Simulation summary

Crystal	Space group	Functional	Result
SnNi2Ti2Sb	I-42d, #122	r2SCAN	Fermi-level DOS projected onto Ti 3d orbitals (per eV per Ti atom) 1.11; Fermi-level DOS projected onto Ni 3d orbitals (per eV per Ni atom) 0.43; Fermi-level DOS projected onto Sn 5s orbitals (per eV per Sn atom) 0.006; Fermi-level DOS projected onto Sn 5p orbitals (per eV per Sn atom) 0.16; Fermi-level DOS projected onto Sb 5s orbitals (per eV per Sb atom) 0.008; Fermi-level DOS projected onto Sb 5p orbitals (per eV per Sb atom) 0.14
ZnAu12Ag3	P4/mmm, #123	r2SCAN	Fermi-level DOS projected onto Ag 4d orbitals (per eV per Ag atom) 0.034; Fermi-level DOS projected onto Au 5d orbitals (per eV per Au atom) 0.092; Fermi-level DOS projected onto Zn 3d orbitals (per eV per Zn atom) 0.003
Ba5PN5	C2/m, #12	r2SCAN	Fermi-level DOS projected onto Ba 5d orbitals (per eV per Ba atom) 0.082; Fermi-level DOS projected onto P 3p orbitals (per eV per P atom) 0.002; Fermi-level DOS projected onto N 2p orbitals (per eV per N atom) 0.30
SnGaCa	P3m1, #156	r2SCAN	Fermi-level DOS projected onto Ca 3d orbitals (per eV per Ca atom) 0.39; Fermi-level DOS projected onto Ga 4s orbitals (per eV per Ga atom) 0.042; Fermi-level DOS projected onto Ga 4p orbitals (per eV per Ga atom) 0.25; Fermi-level DOS projected onto Sn 5s orbitals (per eV per Sn atom) 0.014; Fermi-level DOS projected onto Sn 5p orbitals (per eV per Sn atom) 0.26
Ag2Sb3S6	C2/m, #12	r2SCAN	Fermi-level DOS projected onto Ag 4d orbitals (per eV per Ag atom) 0.23; Fermi-level DOS projected onto Sb 5s orbitals (per eV per Sb atom) 0.27; Fermi-level DOS projected onto Sb 5p orbitals (per eV per Sb atom) 0.048; Fermi-level DOS projected onto S 3p orbitals (per eV per S atom) 0.52
SnMn6CrN2	P4/mmm, #123	r2SCAN	Fermi-level DOS projected onto Cr 3d orbitals (per eV per Cr atom) 0.39; Fermi-level DOS projected onto Mn 3d orbitals (per eV per Mn atom) 0.48; Fermi-level DOS projected onto Sn 5s orbitals (per eV per Sn atom) 0.029; Fermi-level DOS projected onto Sn 5p orbitals (per eV per Sn atom) 0.19; Fermi-level DOS projected onto N 2p orbitals (per eV per N atom) 0.060
NiSiAsO	P4/nmm, #129	r2SCAN	Fermi-level DOS projected onto Ni 3d orbitals (per eV per Ni atom) 0.95; Fermi-level DOS projected onto Si 3p orbitals (per eV per Si atom) 0.13; Fermi-level DOS projected onto As 4s orbitals (per eV per As atom) 0.012; Fermi-level DOS projected onto As 4p orbitals (per eV per As atom) 0.68; Fermi-level DOS projected onto O 2p orbitals (per eV per O atom) 0.048
Sn2In3Ba2	C2/m, #12	r2SCAN	Fermi-level DOS projected onto Ba 5d orbitals (per eV per Ba atom) 0.36; Fermi-level DOS projected onto In 5s orbitals (per eV per In atom) 0.047; Fermi-level DOS projected onto In 5p orbitals (per eV per In atom) 0.27; Fermi-level DOS projected onto Sn 5s orbitals (per eV per Sn atom) 0.033; Fermi-level DOS projected onto Sn 5p orbitals (per eV per Sn atom) 0.31
GaZn4	R-3m, #166	r2SCAN	Fermi-level DOS projected onto Zn 3d orbitals (per eV per Zn atom) 0.009; Fermi-level DOS projected onto Ga 4s orbitals (per eV per Ga atom) 0.092; Fermi-level DOS projected onto Ga 4p orbitals (per eV per Ga atom) 0.30
RuNiCaAs2	I-4m2, #119	r2SCAN	Fermi-level DOS projected onto Ca 3d orbitals (per eV per Ca atom) 0.34; Fermi-level DOS projected onto Ni 3d orbitals (per eV per Ni atom) 0.64; Fermi-level DOS projected onto Ru 4d orbitals (per eV per Ru atom) 0.92; Fermi-level DOS projected onto As 4s orbitals (per eV per As atom) 0.027; Fermi-level DOS projected onto As 4p orbitals (per eV per As atom) 0.36
PrCuIn	P-62m	r2SCAN	Fermi-level DOS projected onto Pr 5d orbitals (per eV per Pr atom) 0.96; Fermi-level DOS projected onto Cu 3d orbitals (per eV per Cu atom) 0.089; Fermi-level DOS projected onto In 5s orbitals (per eV per In atom) 0.023; Fermi-level DOS projected onto In 5p orbitals (per eV per In atom) 0.51
Zn4Cu8La	I4/mmm, #139	r2SCAN	Fermi-level DOS projected onto La 5d orbitals (per eV per La atom) 1.40; Fermi-level DOS projected onto La 4f orbitals (per eV per La atom) 0.077; Fermi-level DOS projected onto Cu 3d orbitals (per eV per Cu atom) 0.11; Fermi-level DOS projected onto Zn 3d orbitals (per eV per Zn atom) 0.012
In2Mg5Si2	Cmce, #64	r2SCAN	Fermi-level DOS projected onto In 5s orbitals (per eV per In atom) 0.096; Fermi-level DOS projected onto In 5p orbitals (per eV per In atom) 0.53; Fermi-level DOS projected onto Si 3p orbitals (per eV per Si atom) 0.30
CrSb2S6	C2/m, #12	r²SCAN+rVV10	Fermi-level DOS projected onto Cr 3d orbitals (per eV per Cr atom) 0.19; Fermi-level DOS projected onto Sb 5s orbitals (per eV per Sb atom) 0.27; Fermi-level DOS projected onto Sb 5p orbitals (per eV per Sb atom) 0.032; Fermi-level DOS projected onto S 3p orbitals (per eV per S atom) 0.24
Ni4PrB	P6/mmm, #191	r2SCAN	Fermi-level DOS projected onto Pr 5d orbitals (per eV per Pr atom) 0.35; Fermi-level DOS projected onto Ni 3d orbitals (per eV per Ni atom) 0.34; Fermi-level DOS projected onto B 2p orbitals (per eV per B atom) 0.20
Nb5Si2As	I4/mcm, #140	r2SCAN	Fermi-level DOS projected onto Nb 4d orbitals (per eV per Nb atom) 0.70; Fermi-level DOS projected onto Si 3p orbitals (per eV per Si atom) 0.095; Fermi-level DOS projected onto As 4s orbitals (per eV per As atom) 0.012; Fermi-level DOS projected onto As 4p orbitals (per eV per As atom) 0.080
PtZnAsO6	P-31c, #163	r2SCAN	Fermi-level DOS projected onto Zn 3d orbitals (per eV per Zn atom) 0.035; Fermi-level DOS projected onto Pt 5d orbitals (per eV per Pt atom) 0.87; Fermi-level DOS projected onto As 4s orbitals (per eV per As atom) 0.009; Fermi-level DOS projected onto As 4p orbitals (per eV per As atom) 0.019; Fermi-level DOS projected onto O 2p orbitals (per eV per O atom) 0.37
AgCu4Yb	F-43m, #216	r2SCAN	Fermi-level DOS projected onto Yb 5d orbitals (per eV per Yb atom) 1.10; Fermi-level DOS projected onto Yb 4f orbitals (per eV per Yb atom) 1.15; Fermi-level DOS projected onto Cu 3d orbitals (per eV per Cu atom) 0.14; Fermi-level DOS projected onto Ag 4d orbitals (per eV per Ag atom) 0.030
Pd12TiSb3	P4/mmm, #123	r2SCAN	Fermi-level DOS projected onto Ti 3d orbitals (per eV per Ti atom) 1.01; Fermi-level DOS projected onto Pd 4d orbitals (per eV per Pd atom) 0.46; Fermi-level DOS projected onto Sb 5s orbitals (per eV per Sb atom) 0.054; Fermi-level DOS projected onto Sb 5p orbitals (per eV per Sb atom) 0.95
Ga2FeY8	C2/m, #12	r2SCAN	Fermi-level DOS projected onto Y 4d orbitals (per eV per Y atom) 0.89; Fermi-level DOS projected onto Fe 3d orbitals (per eV per Fe atom) 0.47; Fermi-level DOS projected onto Ga 4s orbitals (per eV per Ga atom) 0.016; Fermi-level DOS projected onto Ga 4p orbitals (per eV per Ga atom) 0.28
HgCu2GeTe3S	Cm, #8	r²SCAN+rVV10	Fermi-level DOS projected onto S 3p orbitals (per eV per S atom) 0.015
TbIr2Ge2	P4/nmm	r2SCAN	Fermi-level DOS projected onto Tb 5d orbitals (per eV per Tb atom) 0.62; Fermi-level DOS projected onto Ir 5d orbitals (per eV per Ir atom) 0.40; Fermi-level DOS projected onto Ge 4s orbitals (per eV per Ge atom) 0.034; Fermi-level DOS projected onto Ge 4p orbitals (per eV per Ge atom) 0.31
Zn4IrNi7	P-1, #2	r2SCAN	Fermi-level DOS projected onto Ni 3d orbitals (per eV per Ni atom) 0.92; Fermi-level DOS projected onto Ir 5d orbitals (per eV per Ir atom) 1.20; Fermi-level DOS projected onto Zn 3d orbitals (per eV per Zn atom) 0.014
Ni2Mg2Y	I4/mmm, #139	r2SCAN	Fermi-level DOS projected onto Y 4d orbitals (per eV per Y atom) 0.83; Fermi-level DOS projected onto Ni 3d orbitals (per eV per Ni atom) 0.48
Nb13Pt3	Amm2	r2SCAN	Fermi-level DOS projected onto Nb 4d orbitals (per eV per Nb atom) 0.79; Fermi-level DOS projected onto Pt 5d orbitals (per eV per Pt atom) 0.45
BaCaCuS3	C2/m	r2SCAN	Fermi-level DOS projected onto Ba 5d orbitals (per eV per Ba atom) 0.076; Fermi-level DOS projected onto Ca 3d orbitals (per eV per Ca atom) 0.068; Fermi-level DOS projected onto Cu 3d orbitals (per eV per Cu atom) 0.88; Fermi-level DOS projected onto S 3p orbitals (per eV per S atom) 0.60
RhNi2La4	Fdd2, #43	r2SCAN	Fermi-level DOS projected onto La 5d orbitals (per eV per La atom) 1.05; Fermi-level DOS projected onto La 4f orbitals (per eV per La atom) 0.12; Fermi-level DOS projected onto Ni 3d orbitals (per eV per Ni atom) 0.29; Fermi-level DOS projected onto Rh 4d orbitals (per eV per Rh atom) 0.27
IrLa2Te	R-3m, #166	r²SCAN+rVV10	Fermi-level DOS projected onto La 5d orbitals (per eV per La atom) 0.80; Fermi-level DOS projected onto La 4f orbitals (per eV per La atom) 0.072; Fermi-level DOS projected onto Ir 5d orbitals (per eV per Ir atom) 0.082; Fermi-level DOS projected onto Te 5s orbitals (per eV per Te atom) 0.014; Fermi-level DOS projected onto Te 5p orbitals (per eV per Te atom) 0.16
Ca2AgSn5	I-42m	r2SCAN	Fermi-level DOS projected onto Ca 3d orbitals (per eV per Ca atom) 0.37; Fermi-level DOS projected onto Ag 4d orbitals (per eV per Ag atom) 0.051; Fermi-level DOS projected onto Sn 5s orbitals (per eV per Sn atom) 0.067; Fermi-level DOS projected onto Sn 5p orbitals (per eV per Sn atom) 0.43
SrCuSi	P-6m2	r2SCAN	Fermi-level DOS projected onto Sr 4d orbitals (per eV per Sr atom) 0.35; Fermi-level DOS projected onto Cu 3d orbitals (per eV per Cu atom) 0.18; Fermi-level DOS projected onto Si 3p orbitals (per eV per Si atom) 0.86
ZnWTa2	P4/mmm, #123	r2SCAN	Fermi-level DOS projected onto Ta 5d orbitals (per eV per Ta atom) 0.33; Fermi-level DOS projected onto W 5d orbitals (per eV per W atom) 0.22; Fermi-level DOS projected onto Zn 3d orbitals (per eV per Zn atom) 0.009
η-carbide-type Pt2Zr4O	-	r2SCAN	Fermi-level DOS projected onto Zr 4d orbitals (per eV per Zr atom) 1.10; Fermi-level DOS projected onto Pt 5d orbitals (per eV per Pt atom) 0.33; Fermi-level DOS projected onto O 2p orbitals (per eV per O atom) 0.068